Task: estimate the transition-state theory on RPBE//r²SCAN+rVV10 result for the reaction SiH3* + H* → SiH2* + H2(g) (elimination from an adsorbed fragment; the group's H leaves with the other site's H, and its Si atom bonds to that site) at neighbouring atoms of two dimers in one row (Ge-SiH3 and Ge-H) on otherwise H-covered Si(001)-2×1 (2.36 nm² cell) (remark: not checked against measurements).
Answer: log10 of the rate constant of crossing the barrier in s⁻¹ (400 °C) -2.1, log10 of the rate constant of crossing the barrier in s⁻¹ (600 °C) 1.8, log10 of the rate constant of crossing the barrier in s⁻¹ (800 °C) 4.3 and log10 of the rate constant of crossing the barrier in s⁻¹ (1000 °C) 6.0

Q: What does transition-state theory on ωB97M-V//r²SCAN+rVV10 with a CCSD(T) cluster correction give for the reaction N-H* + SiH2I2 → N-SiH2I* + HI (first ligand exchange) on β-Si3N4(0001) with 6.0 NH2 and 6.0 NH per nm² (1.50 nm² cell) (remark: r2SCAN+rVV10 missed its lab check on barriers; the products lie above the transition state)?
A: The log10 of the rate constant of crossing the barrier in s⁻¹ (from the adsorbed state, 300 °C) is 10.2 and the log10 of the rate constant of crossing the barrier in s⁻¹ (from the adsorbed state, 400 °C) is 10.5.